Simulation summary

crystal, space group, system, method, result
tetragonal Nb3Si(100) slab, -, Nb termination above Si, r2SCAN, outer atoms move out from slab middle (Nb) -0.26 Å
CaCrO7P2(101) slab, P-1, 2 O termination above Cr, r2SCAN+U, filled surface states above valence top 0.55 eV; empty surface states below conduction bottom 0.87 eV; tensile surface stress averaged over directions 1.7 N/m
Cu2B2SeS3, C2, Se on B's site, r2SCAN with HSE06 band edges, unpaired electrons (charge +1) 0.00; unpaired electrons (charge 0) 1; unpaired electrons (charge -2) 1; unpaired electrons (charge -3) 0.00
stannite Cu2ZnSiS4, I-42m, "Si on Zn's site, in the growth that favours it most", r2SCAN with HSE06 band edges, formation energy with Fermi level at valence band top (charge +2) 0.23 eV; formation energy with Fermi level at valence band top (charge +1) 1.10 eV; formation energy with Fermi level at valence band top (charge 0) 2.24 eV; formation energy with Fermi level at valence band top (charge -1) 4.42 eV; formation energy with Fermi level at valence band top (charge -2) 7.08 eV